First-principles data

* BaPd2SnSb(0 1 0) surface [P21/m], 9.3 Å film: r²SCAN mean nearest-neighbour (NN) spacing 2.788 Å, vertical distance between the film's topmost and bottommost nuclei 7.410 Å, shortest nearest-neighbor distance 2.628 Å
* La2AgIn3 [P3m1], (11-20) surface, 4.9 Å film: r²SCAN mean nearest-neighbour (NN) spacing 3.002 Å, vertical distance between the film's topmost and bottommost nuclei 2.904 Å, shortest nearest-neighbor distance 2.895 Å
* ordered Sn1.5Ge2.5C(1 0 0) surface [Imm2], 7.7 Å film: r²SCAN mean nearest-neighbour (NN) spacing 2.278 Å, vertical distance between the film's topmost and bottommost nuclei 7.202 Å, shortest nearest-neighbor distance 1.933 Å
* ordered TiIn0.8Ga0.2(1 1 0) surface [P4/mmm], 6.2 Å film: r²SCAN mean nearest-neighbour (NN) spacing 2.872 Å, vertical distance between the film's topmost and bottommost nuclei 4.532 Å, shortest nearest-neighbor distance 2.689 Å